Calculated properties

## HfZr2N3 in P-6m2, on the lattice of HfNb2N3
r2SCAN results
resistivity ρ at 300 K: 15.8 uOhm cm